DFT results

Formula, System, Method, Remark, Product-state length of the new Ge-F bond [Å]
(2×1)-reconstructed Ge(100) carrying one H on every dimer atom, "etch step (*Ge)2GeF2 + F(g) → (*Ge)GeF3 + *Ge• (F• breaking the Ge-Ge back bond; once the site has reacted with 1 HF), surface unit cell of 1.28 nm²", r2SCAN+rVV10, its electronic state is in doubt, 1.74